First-principles data

With DFT-r2SCAN, we obtain for Sc3Fe8Al [R3m] an atomic volume of 14.2 Å^3/atom.
Calculations on Hf3Ni2Pd2P4 [Pm] with DFT-HSE06 yield a calculated bandgap of 0.00 eV.
Calculations on MgGeTe2 [R-3m] with r2SCAN+rVV10 yield a mean Bader charge on magnesium atoms of 1.62 e, a mean Bader charge on germanium atoms of 0.53 e and a mean Bader charge on tellurium atoms of -1.08 e.
Calculations on Ti5B2Bi [I4/mcm] with DFT-r2SCAN yield a 3d orbital population per Ti atom (occupied states) of 2.9, an occupied Ti 3d band center relative to the Fermi level of -1.50 eV, a 2p orbital population per B atom (occupied states) of 2.7, an occupied B 2p band center relative to the Fermi level of -2.83 eV, a 6s orbital population per Bi atom (occupied states) of 1.6 and an occupied Bi 6s band center relative to the Fermi level of -12.05 eV.